First-principles data

dissociation of adsorbed MoO2F2 into adsorbed MoOF2 and O on C2H5-precovered Mo(110) (3.6 C2H5 per nm²), 1.12 nm² cell
functional: optB88-vdW//rev-vdW-DF2
remark: the same calculation in rev-vdW-DF2 missed its lab check on clean surfaces' barriers; the layer rearranges into a higher form than its reference, and a lower one may exist; the clean surface was searched harder than the layer
E_TS(covered) − E_TS(clean), both relative to the gas phase: 0.15 eV

reaction Ru(CH2CHCHCH2)(PhEt)* → Ru(cyclo[C(CHCH3)CHCHCHCHCH])(CH2CHCHCH2)* + H* on Ru(0001) precovered with 0.6 PhEt per nm², 1.59 nm² cell, PhEt: ethylbenzene
functional: r2SCAN+rVV10//rev-vdW-DF2
remark: the same calculation in rev-vdW-DF2 missed its lab check on clean surfaces' barriers; the barrier may be far too high, as the path may not begin at the reactant's lowest pose
E_TS(covered) − E_TS(clean), both relative to the gas phase: 0.42 eV

loss of one F atom from adsorbed RhF6 to the Rh(111) surface, leaving RhF5* and F*, at a boron precoverage of 23.8 atoms per nm², 1.01 nm² cell
functional: rev-vdW-DF2
remark: this method missed its lab check on clean surfaces' barriers; the layer has a lower arrangement that the search missed; the surface itself rearranges; counts from the reactant's rearranged layer; it binds differently on the clean surface
E_TS(covered) − E_TS(clean), both relative to the gas phase: -3.46 eV

reaction Ir(C2H4)2(Cp)* → Ir(cyclo[CCHCHCHCH])(C2H4)2* + H* on Ir(211) precovered with 7.7 O per nm², 1.82 nm² cell
functional: r2SCAN+rVV10//rev-vdW-DF2
remark: the same calculation in rev-vdW-DF2 missed its lab check on clean surfaces' barriers; it binds differently on the clean surface
E_TS(covered) − E_TS(clean), both relative to the gas phase: 2.95 eV